compound	symmetry	system	method	result
Cd$_3$MgS$_3$Se	No. 160	-	PBEsol	single-crystal elastic constant C13 41.14 GPa; single-crystal elastic constant C33 91.01 GPa; single-crystal elastic constant C44 14.67 GPa; Voigt-Reuss-Hill Poisson ratio ν$_{VRH}$ 0.366; longitudinal sound speed in the polycrystalline material 4.238 km/s; polycrystalline transverse sound velocity 1.945 km/s
hafnium germanate (HfGeO$_4$)	No. 141	-	r2SCAN	single-crystal elastic constant C33 470.7 GPa; single-crystal elastic constant C44 98.78 GPa; Voigt-Reuss-Hill Poisson ratio ν$_{VRH}$ 0.310; longitudinal sound speed in the polycrystalline material 6.869 km/s; polycrystalline transverse sound velocity 3.602 km/s; elastic Debye temperature θ$_D$ 531.0 K
Sn$_2$Pb$_3$Si$_3$	No. 35	+0.5% (001) biaxial strain	vdW-DF-cx	density of states within about 0.2 eV of the Fermi energy 0.168 states/eV per atom; E(ε) − E(0) 0.236 meV per atom; avg. in-plane stress (+ = tension) 0.263 GPa
Ti$_2$MoAlC$_2$	No. 156	-	PBEsol	E$_f$ -0.66 eV per atom
Fe$_5$Ru	No. 12	-	r2SCAN	calculated bandgap 0.00 eV
LaCoPoO$_6$	No. 149	+3% (0001) biaxial strain	r2SCAN	static k value 16.9
W2Mo2SeS7	P1	-	HSE06+D3(BJ)	E$_f$ -1.00 eV per atom
AgAu2TeSe3I	Cm	-1.5% uniaxial strain along [001]	r2SCAN+SOC	volume 29.1 Å³ per atom
Li$_2$HgCl$_4$	No. 121	P = 0.5 GPa	PBEsol	volume 23.4 Å³ per atom
CaMg	No. 221	-	r2SCAN+rVV10	density of states within about 0.2 eV of the Fermi energy 0.812 states/eV per atom; average band velocity magnitude at E$_F$ 6.328 10⁵ m/s; directionally averaged bare plasma frequency 6.059 eV; orientationally averaged ρλ figure of merit 10.59 10⁻¹⁶ Ω m²
CdPt$_2$Si$_2$	No. 12	-	PBEsol	volume 16.7 Å³ per atom
InAlS$_3$	No. 160	(0001) in-plane biaxial strain of +2.25%, no out-of-plane cell relaxation	HSE06+D3(BJ)	calculated bandgap 2.63 eV
PtAl4	I4/mmm	on the lattice of CoAl4	LDA	density of states within about 0.2 eV of the Fermi energy 0.332 states/eV per atom
sodium bisulfide (NaHS)	No. 5	-	HSE06	calculated minimum direct energy gap 4.402 eV
NiPtBi$_2$	No. 164	-	r2SCAN-L	density of states within about 0.2 eV of the Fermi energy 0.575 states/eV per atom; average band velocity magnitude at E$_F$ 7.163 10⁵ m/s
SrAuZn$_2$Ga	No. 107	-	PBEsol	calculated bandgap 0.00 eV